DFT results

formula  space group  method  result
cubic Ru2HfAl  Fm-3m, #225  r²SCAN  rms electron velocity at the Fermi level 3.87 10⁵ m/s; ωp,a 4.77 eV; intraband plasma frequency for b-axis polarisation 4.77 eV; ωp (E ∥ c) 4.77 eV
tetragonal AcAl2  I4_1/amd, #141  r²SCAN  rms electron velocity at the Fermi level 4.76 10⁵ m/s; ωp,a 3.65 eV; intraband plasma frequency for b-axis polarisation 3.65 eV; ωp (E ∥ c) 3.63 eV
rhombohedral Co4AlGe3  R3, #146  r²SCAN  rms electron velocity at the Fermi level 4.02 10⁵ m/s; ωp,a 2.60 eV; intraband plasma frequency for b-axis polarisation 2.60 eV; ωp (E ∥ c) 2.87 eV
cubic TaNi5  F-43m, #216  r²SCAN  rms electron velocity at the Fermi level 2.71 10⁵ m/s; ωp,a 3.38 eV; intraband plasma frequency for b-axis polarisation 3.38 eV; ωp (E ∥ c) 3.38 eV
CaCu5-type ThCo5  -  r²SCAN  rms electron velocity at the Fermi level 2.80 10⁵ m/s; ωp,a 3.14 eV; intraband plasma frequency for b-axis polarisation 3.14 eV; ωp (E ∥ c) 3.94 eV
Heusler TiMnCo2  Fm-3m, #225  r²SCAN  rms electron velocity at the Fermi level 4.32 10⁵ m/s; ωp,a 3.72 eV; intraband plasma frequency for b-axis polarisation 3.72 eV; ωp (E ∥ c) 3.72 eV
RaAl4  I4/mmm  r²SCAN  rms electron velocity at the Fermi level 7.29 10⁵ m/s; ωp,a 4.19 eV; intraband plasma frequency for b-axis polarisation 4.19 eV; ωp (E ∥ c) 2.07 eV
B2 ScRh  Pm-3m, #221  r²SCAN  rms electron velocity at the Fermi level 6.99 10⁵ m/s; ωp,a 4.55 eV; intraband plasma frequency for b-axis polarisation 4.55 eV; ωp (E ∥ c) 4.55 eV
LuNi  Pnma  r²SCAN  rms electron velocity at the Fermi level 4.55 10⁵ m/s; ωp,a 4.36 eV; intraband plasma frequency for b-axis polarisation 4.65 eV; ωp (E ∥ c) 3.05 eV
ScNiAl  Pnma  r²SCAN  rms electron velocity at the Fermi level 4.08 10⁵ m/s
Ta3Co6Ga2Al  Immm  r²SCAN  rms electron velocity at the Fermi level 4.98 10⁵ m/s; ωp,a 3.09 eV; intraband plasma frequency for b-axis polarisation 2.93 eV; ωp (E ∥ c) 3.15 eV
WTcIr2  Ama2  r²SCAN  rms electron velocity at the Fermi level 4.25 10⁵ m/s; ωp,a 4.37 eV; intraband plasma frequency for b-axis polarisation 3.64 eV; ωp (E ∥ c) 3.79 eV